1. amorphous gallium zinc oxide with an atomic Ga:Zn ratio of 2:1, Zn atom (neighbours O at 1.97, 1.97, 2.10 and 2.10 Å; nearest metal Ga at 2.84 Å; 3.76 Å from the defect) at an O vacancy holding one H (charge 0; as H on metal; the missing O was bonded to 2 Ga and 1 Zn; nearest metals Zn at 1.7 Å, Ga at 1.8 Å, Ga at 2.2 Å, Zn at 3.8 Å and Zn at 3.8 Å): LAK on r2SCAN geometries (remark: not checked against measurements; a learned potential made the glass; the structure isn't a minimum in HSE06; it may ionize in a larger cell; the isotropic part lacks core polarization; this form is never the stable one in HSE06) isotropic ⁶⁷Zn hyperfine coupling constant 23.4 MHz, zinc-67 principal hyperfine parameter A of smallest magnitude 22.1 MHz, ⁶⁷Zn hyperfine coupling A_yy (intermediate-magnitude principal value) 22.8 MHz, principal ⁶⁷Zn hyperfine coupling constant of largest magnitude 25.5 MHz
2. V_Si defect in the near-interface region of SiO₂-on-Si₀.₇₅Ge₀.₂₅(110) with Si₀.₇₅Ge₀.₂₅ pseudomorphically strained to Si, 6.5 Å from interface 2 on the Si₀.₇₅Ge₀.₂₅ side, at a site with 2 Ge and 2 Si nearest neighbours: HSE06 hybrid DFT (remark: one site in one model; this method missed its lab check) effective Hubbard correlation energy U of the defect at charge +1 0.10 eV, effective Hubbard correlation energy U of the defect at charge 0 0.86 eV